* 3C-SiC (F-43m), carbon divacancy, 3C polytype, charge +1, spin 1/2, about Cs symmetry, nucleus: Si with 4 C at 1.88 to 1.92 Å, 3.1 Å from the atom with the most spin, mean of 2 alike: HSE06 hybrid DFT spin-up minus spin-down electron count in the atom's Voronoi cell 0.005 electrons, integrated s spin density inside the atomic PAW sphere 0.001 electrons, p contribution to the site's PAW-sphere spin magnetisation 0.002 electrons, d-orbital spin population in the atom's PAW sphere 0.001 electrons
* diamond cubic Si, substitutional aluminum complexed with interstitial chromium, charge 0, spin 5/2, about C3v symmetry, nucleus: Si with 4 Si at 2.36 Å, 4.53 Å from the atom with the most spin, mean of 3 alike: HSE06 hybrid DFT spin-up minus spin-down electron count in the atom's Voronoi cell 0.008 electrons, integrated s spin density inside the atomic PAW sphere 0.001 electrons, p contribution to the site's PAW-sphere spin magnetisation 0.001 electrons, d-orbital spin population in the atom's PAW sphere 0.001 electrons
* β-Si₃N₄ (P6₃/m), silicon-site aluminum complexed with a nitrogen vacancy, charge +1, spin 1/2, on the N site with 3 Si at a mean 1.73 Å, about Cs symmetry, nucleus: Si with 3 N at 1.69 Å, with the most spin, mean of 2 alike: DD-PBE0 on HSE06 geometries (remark: this charge is never the stable one) spin-up minus spin-down electron count in the atom's Voronoi cell 0.267 electrons
* α-quartz SiO₂, oxygen-site fluorine complexed with silicon-site germanium, charge 0, spin 1/2, about C1 symmetry, nucleus: F with 1 Si at 1.58 Å, part of the defect, 2.93 Å from the atom with the most spin: HSE06 hybrid DFT spin-up minus spin-down electron count in the atom's Voronoi cell 0.001 electrons
* baddeleyite-type HfO₂, oxygen vacancy, charge -1, spin 1/2, on the O site with 4 Hf at a mean 2.20 Å, about C1 symmetry, nucleus: Hf with 6 O at 2.09 to 2.21 Å, 3.26 Å from the atom with the most spin: HSE06 hybrid DFT spin-up minus spin-down electron count in the atom's Voronoi cell 0.202 electrons, integrated s spin density inside the atomic PAW sphere 0.001 electrons, p contribution to the site's PAW-sphere spin magnetisation 0.003 electrons, d-orbital spin population in the atom's PAW sphere 0.141 electrons
* zinc blende SiGe, interstitial iron, an ordered alloy, charge 0, spin 1, about Td symmetry, nucleus: Fe with 4 Si at 2.41 to 2.42 Å and 6 Ge at 2.80 to 2.81 Å, part of the defect and with the most spin: DD-PBE0 on HSE06 geometries spin-up minus spin-down electron count in the atom's Voronoi cell 2.099 electrons